crystal; symmetry; case; method; remark; result
aqueous species Ni(NH3)2(H2O)4³⁺; -; S = 1/2 state in an octahedral environment; ωB97M-V/SMD//B3LYP-D4 with no outer waters; -; "HOMO energy -11.920 eV; LUMO energy (may be a diffuse state) -3.124 eV; continuum solvation energy -1968.3 kJ/mol; dipole moment (about the center of mass) 2.00 D"
Al(CH2CHCH2)(C2H5)2 adsorbate on NiAl(100), Al-terminated; -; -; r2SCAN+rVV10//rev-vdW-DF2; "the same calculation in rev-vdW-DF2 missed its lab check on binding energies; some starts fell apart, so it may be short-lived"; "harmonic free energy of adsorption at 10 Pa (200 °C) -1.43 eV; harmonic free energy of adsorption at 10 Pa (300 °C) -1.11 eV; harmonic free energy of adsorption at 10 Pa (400 °C) -0.79 eV"
reaction [CH3][N]1[SiH]2[N]([CH3])[C]12[CH3]* → cyclo[C(CH3)(NCH3)N(CH3)SiH]* on Ni/Si-terminated NiSi(010) (axes b < a < c); -; -; harmonic transition-state theory on RPBE//rev-vdW-DF2; "it probably has a faster way to split; further bonds break past the saddle"; "log10 of the backward rate constant in s⁻¹ (300 °C) 13.1; log10 of the reaction probability per collision from the gas (300 °C) 0.0"
hafnon (HfSiO4); -; substitutional zinc on the hafnium site, total spin moment of 1 μB in the +1 charge state and 0 μB in the 0 charge state; DD-r2SCAN + one-dimensional multiphonon theory with HSE06 coupling; "the same atoms are lower as another defect; from an extrapolated curve; near or past the s-wave limit, so it only shows fast capture; such values missed their lab check badly, and real capture can be far faster"; direct multiphonon capture cross-section at 300 K (hole capture at charge 0) 9.5e-14 cm²
bixbyite In2O3; Ia-3; Ir on In's site, on the In site with 6 O neighbours at a mean 2.18 Å, net spin 3 μB at charge +3 and 2 μB at charge +2; DFT-HSE06; "the host also self-traps holes; such barriers missed their lab check, and real ones can be far lower"; "classical capture barrier from the configuration-coordinate curves (hole capture at charge +2) 0.05 eV; Marcus capture barrier (hole capture at charge +2) 0.05 eV"
initially clean rutile GeO2(110) with 5.6 O atoms per nm² each replaced by 2 F atoms; -; removal of one surface atom as GeF4(g), lateral cell area of 1.07 nm²; r2SCAN+rVV10; "not checked against measurements; an upper bound; sensitive to the slab's thickness"; removal energy (at the easiest site found, with any ligands taken from the surface) 4.51 eV
interstitial H in amorphous In-Sn-Zn oxide (In:Sn:Zn = 1:1:1); -; 150-atom sample no. 1; HISS + transition-state theory with r2SCAN prefactors; "a learned potential made the glass; the activation energy is too high, to judge by measurements on In-Ga-Zn oxides"; "log10 of the defect's diffusivity in cm²/s (charge +1, at 100 °C) -23.4; log10 of the defect's diffusivity in cm²/s (charge +1, at 200 °C) -18.7; log10 of the defect's diffusivity in cm²/s (charge +1, at 300 °C) -15.6; log10 of the defect's diffusivity in cm²/s (charge +1, at 400 °C) -13.5"
free-standing (-111) slab of monoclinic (P21/c) ZrO2 with 6 cation layers; -; bare, doped with 1 Nb for Zr and 1 N for O per 44 Å² cell, dopants in the middle layers; PBEsol on r2SCAN+rVV10 geometries; not checked against measurements; "solution energy (taking up monoclinic NbON and giving off monoclinic ZrO2) 0.556 eV per Nb; magnitude of the change on doping in the vacuum-level step 0.04 eV"